Computed values

Formula, Symmetry, Case, Functional, Remark, Formation energy per atom [eV/atom]
Ca2Pd3Sb2, C2/m, -, r2SCAN+SOC, doubtful: it includes the strain energy of another functional's geometry, -0.82
LaBiO2Te, I4mm, -, GGA-PBEsol, -, -1.98
Pd2Te2SeS, P3m1, "ultrathin sheet, 1-layer slab", rVV10, -, -0.15
MgVO3, Cmcm, -, r²SCAN, -, -2.81
InGa2BAs4, R3m, -, GGA-PBEsol, -, -0.01
Cu3Co2Pt4, C2/m, -, GGA-PBEsol, -, -0.05
FeCo2Ge2, Pmma, -, HSE, doubtful, -0.07
Y2Pd6B, R-3m, -, GGA-PBEsol, -, -0.85
SnBiAs3S7, Cm, -, r²SCAN, doubtful: it includes the strain energy of another functional's geometry, -0.17
KNaLiLaI6, R3, -, optPBE-vdW, -, -1.72
SrZn2Al5, Immm, -, vdW-DF3-opt2, doubtful: it includes the strain energy of another functional's geometry, -0.18
Bi4Se7S, Cm, -, PET-OMAD-S+D3(BJ) (machine-learned potential), -, -0.33
Sr4Zn2Sb3P, Cm, -, GGA-PBEsol, -, -0.85
Sr6Sb3O2, I4/mmm, -, r²SCAN, -, -1.85
Na2TeI6, R-3, -, rVV10, -, -0.99
Rb2PtTe2, Immm, -, r2SCAN+SOC, -, -0.94
BiSb2As5Te6, Pm, -, PBEsol+D3(BJ), doubtful: it includes the strain energy of another functional's geometry, 0.05
Mo3VSe4Te4, P3m1, -, rVV10, -, -0.38
Rh2AsBi, P2_1/c, -, PET-OMat-S (machine-learned potential), -, -0.33
MgSc4Zr, P4/mmm, -, GGA-PBEsol, -, 0.01
Be2SnSiSbAs3, P1, -, HSE, -, -0.19
Zr4AsSe2S3, C2/m, -, LDA, doubtful: it includes the strain energy of another functional's geometry, -1.56
NbWGe4, C2/m, -, r²SCAN, -, -0.08
LaRhPdIn2, P4/nmm, -, PET-OMAD-S (machine-learned potential), -, -0.59